Simulation summary

r2SCAN+rVV10 gives cesium calcium bromide [No. 62] an E_f of -2.26 eV atom⁻¹. HSE06 predicts that SnSiO3 [No. 148] has an E_f of -2.20 eV atom⁻¹. r2SCAN predicts that URuGa2 [No. 63] has an E_f of -0.47 eV atom⁻¹. r2SCAN gives YNiGa [No. 62] an E_f of -0.66 eV atom⁻¹. r2SCANh predicts that Tb3CuGeO7 [No. 173] has an E_f of -2.93 eV atom⁻¹. r2SCAN predicts that NaSnAs [Pca21] has an E_f of -0.33 eV atom⁻¹. r2SCAN+D4 gives metaboric acid [No. 9] an E_f of -1.97 eV atom⁻¹. Measurements on HBO2 (phase not stated) find a formation enthalpy of -794.25 kJ/mol (298.15 K). vdW-DF-cx gives TaWTe4 [No. 6] an E_f of -0.19 eV atom⁻¹.